DFT results

crystal	space group	system	theory	remark	result
indium aluminum nitride (InAl3N4)	P3m1	+1% uniaxial strain along [0001]	r2SCAN meta-GGA	-	computed smallest direct gap 1.728 eV
FePtNi intermetallic	I4mm	-	DFT (PBEsol)	-	density of states within about 0.2 eV of the Fermi level 0.784 states/eV per atom; mean Fermi velocity 4.100 10⁵ m/s; spin polarisation near the Fermi level -45.13 %; shear modulus (Hill average) 102.1 GPa; Young's modulus (Hill average) 267.1 GPa; elastic constant C11 406.3 GPa
BaPd2Ga	R-3m	-	DFT (PBEsol)	-	volume 23 Å³ per atom
PtNiCuAl3 intermetallic	P4mm	-	r2SCAN meta-GGA	without LO-TO splitting	highest zone-center phonon frequency 372 cm⁻¹
scandium nitride (Sc3N2)	P-3m1	-	HSE06 hybrid DFT	-	lowest optical phonon at the zone centre (negative if imaginary) 154.2 cm⁻¹
Sc4HfRu intermetallic	P4/mmm	-	optB88-vdW	-	formation energy -0.2 eV per atom
rubidium mercury indium fluoride (RbHgInF6)	P312	on the lattice of RbHgScF6	SOGGA	-	mean electronic relative permittivity 2.248; long-wavelength refractive index (mean over directions) 1.499; birefringence (extraordinary less ordinary index) -0.105
zirconium molybdenum silicide (ZrMoSi)	Fmmm	-	HSE06 hybrid DFT	-	computed band gap 0.0 eV